Simulation summary

KAg₃ZrSe₄ in No. 215 by G0W0+BSE → refractive index at 589 nm including excitonic effects 2.504
LaS₂ in No. 71 by G0W0+BSE → refractive index at 589 nm including excitonic effects 2.507
langasite-type La₃Ga₅SnO₁₄ by G0W0+BSE → refractive index at 589 nm including excitonic effects 1.961
rutile SnO₂ by G0W0+BSE → refractive index at 589 nm including excitonic effects 2.051; vs experimental value: refractive index = 2.029 (cassiterite, single crystal, at 589 nm, mean of the principal indices)
BaCa₂MgSi₂O₈ in No. 147 by HSE06+BSE → refractive index at 589 nm including excitonic effects 1.860
ilmenite-type MgSnO₃ in No. 148 by HSE06+BSE → refractive index at 589 nm including excitonic effects 2.020
Sr₂SiO₄ in No. 139 by HSE06+BSE → refractive index at 589 nm including excitonic effects 1.977; vs experimental value: Sr2SiO4 (phase not stated): refractive index = 1.727 (at 589 nm, least principal value)
Mg₂SiGeO₆ in No. 12 by HSE06+BSE → refractive index at 589 nm including excitonic effects 1.897